Computed values

Crystal, Space group, System, Functional, "Distance from the As atom to its nearest neighbour, Mg (charge +2) [Å]", Displacement of the As atom from the lattice site (charge +2) [Å], "Distance from the As atom to its nearest neighbour, Mg (charge +1) [Å]", Displacement of the As atom from the lattice site (charge +1) [Å], "Distance from the As atom to its nearest neighbour, Al (charge 0) [Å]", Displacement of the As atom from the lattice site (charge 0) [Å]
magnesium aluminum oxide spinel, "Fd-3m, no. 227", As_O, r2SCAN, 2.52, 0.76, 2.42, 0.63, 2.31, 0.54